r2SCAN+rVV10 run on orthorhombic Sr5As4 (Cmce) (remark: without LO-TO splitting) finished: highest Γ-point phonon frequency = 221 cm-1
DFT (r2SCAN) run on tetragonal PdBF5 (P4/n) (remark: without LO-TO splitting) finished: highest Γ-point phonon frequency = 1048 cm-1
r2SCAN+U run on triclinic TiAlO3 (P1) (remark: without LO-TO splitting) finished: highest Γ-point phonon frequency = 731 cm-1
r2SCAN+U run on monoclinic Ti4YCa3O12 (Pm) (remark: without LO-TO splitting) finished: highest Γ-point phonon frequency = 697 cm-1
r2SCAN+rVV10 run on monoclinic ScCu2YTe4 (P2/m) (remark: without LO-TO splitting) finished: highest Γ-point phonon frequency = 226 cm-1
DFT (r2SCAN) run on trigonal V2SnBaO8 (P-3) (remark: without LO-TO splitting) finished: highest Γ-point phonon frequency = 965 cm-1
r2SCAN+rVV10 run on tetragonal BiCs4SbCl12 (I41/amd) (remark: without LO-TO splitting) finished: highest Γ-point phonon frequency = 333 cm-1
r2SCAN+U+rVV10 run on FeI2 (C2/m) (remark: without LO-TO splitting) finished: highest Γ-point phonon frequency = 184 cm-1
DFT (r2SCAN) run on tetragonal VTaCu6Se8 (P-4m2) (remark: without LO-TO splitting) finished: highest Γ-point phonon frequency = 353 cm-1
r2SCAN+U run on monoclinic FeBiCa2O6 (C2/m) (remark: has imaginary modes; without LO-TO splitting) finished: highest Γ-point phonon frequency = 647 cm-1
r2SCAN+U run on rhombohedral CaNi2P2O8 (R-3) (remark: has imaginary modes; without LO-TO splitting) finished: highest Γ-point phonon frequency = 1188 cm-1
DFT (r2SCAN) run on cubic Ni20Mg3P6 (Fm-3m) (remark: without LO-TO splitting) finished: highest Γ-point phonon frequency = 460 cm-1
DFT (r2SCAN) run on trigonal TiAl2Sr3O9 (P-3m1) (remark: without LO-TO splitting) finished: highest Γ-point phonon frequency = 759 cm-1
r2SCAN+U+rVV10 run on MgCr2F12 (P-1) (remark: without LO-TO splitting) finished: highest Γ-point phonon frequency = 778 cm-1
r2SCAN+rVV10 run on monoclinic Zn2CdTe3 (Cc) (remark: without LO-TO splitting) finished: highest Γ-point phonon frequency = 185 cm-1
r2SCAN+rVV10 run on triclinic AsTe (P-1) (remark: without LO-TO splitting) finished: highest Γ-point phonon frequency = 242 cm-1
DFT (r2SCAN) run on monoclinic NbCaSr2O6 (C2/m) (remark: has imaginary modes; without LO-TO splitting) finished: highest Γ-point phonon frequency = 745 cm-1
DFT (r2SCAN) run on ZrO2 (Pnma) (remark: without LO-TO splitting) finished: highest Γ-point phonon frequency = 710 cm-1; vs experimental value: ZrO2 (monoclinic, P21/c): highest zone-centre phonon 757 cm⁻¹ (highest Raman-active mode, Raman spectroscopy)
r2SCAN+U run on rhombohedral PdMnBa2O6 (R-3m) (remark: has imaginary modes; without LO-TO splitting) finished: highest Γ-point phonon frequency = 686 cm-1
DFT (r2SCAN) run on rhombohedral BaNb2O11P2 (R-3m) (remark: has imaginary modes; without LO-TO splitting) finished: highest Γ-point phonon frequency = 1192 cm-1
DFT (r2SCAN) run on D011 Al3Ni (remark: without LO-TO splitting) finished: highest Γ-point phonon frequency = 422 cm-1
r2SCAN+rVV10 run on C2H8CaO6P2 (C2/c) (remark: without LO-TO splitting) finished: highest Γ-point phonon frequency = 3144 cm-1
DFT (r2SCAN) run on ThAu2Ge2 (I4/mmm) (remark: has imaginary modes; without LO-TO splitting) finished: highest Γ-point phonon frequency = 272 cm-1
DFT (r2SCAN) run on half-Heusler RuNbSb (F-43m) (remark: without LO-TO splitting) finished: highest Γ-point phonon frequency = 229 cm-1